orthorhombic Cs<sub>3</sub>SbO<sub>4</sub> (Imm2, No. 44)
functional: B1WC
calculated band-gap energy: 4.26 eV

monoclinic indium gallium aluminum sulfide (InGaAlS<sub>3</sub>) (Cm, No. 8)
functional: HSE06+D3(BJ)
calculated band-gap energy: 2.39 eV

monoclinic intermetallic BaEu<sub>2</sub>Cu<sub>6</sub>Al<sub>3</sub> (C2/m, No. 12), +2.4% biaxial strain parallel to (010)
functional: hybrid DFT (HSE06)
calculated band-gap energy: 0.00 eV

orthorhombic K<sub>2</sub>SiAsP (Ima2, No. 46), [001] axis strained by -2.4%, remaining dimensions unchanged
functional: hybrid DFT (HSE06)
calculated band-gap energy: 1.89 eV

tetragonal Ti<sub>2</sub>Ru<sub>4</sub>Ni<sub>2</sub>Al<sub>3</sub>Si (I4mm, No. 107), -2% biaxial strain parallel to (001)
functional: DFT (LDA)
calculated band-gap energy: 0.00 eV

In6CN2 (C2/m)
functional: hybrid DFT (HSE06)
calculated band-gap energy: 0.00 eV

monoclinic Na<sub>5</sub>HF<sub>4</sub> (C2/m, No. 12), +0.5% biaxial strain parallel to (010)
functional: hybrid DFT (HSE06)
calculated band-gap energy: 5.57 eV

trigonal BaCuSeO<sub>6</sub> (P312, No. 149), using the BaCuTeO<sub>6</sub> cell parameters
functional: PBEsol+DMFT
calculated band-gap energy: 0.00 eV